{"compound": "HfLi₂", "space_group": "P6/mmm", "method": "LDA", "formation energy from the elements [eV/atom]": 0.36}
{"compound": "SnBr₂", "space_group": "C2/m", "system": "at 6 GPa", "method": "r²SCAN+rVV10", "lattice parameter a [Å]": 11.99, "b lattice parameter [Å]": 4.195, "length of lattice vector c [Å]": 9.453, "density [g/cm3]": 5.838, "mean distance to the closest neighbouring atom [Å]": 2.829, "shortest Sn–neighbor distance in the first coordination shell [Å]": 2.782, "measured": "SnBr2 (Pnma) at ambient pressure: density 4.92 g/cm³"}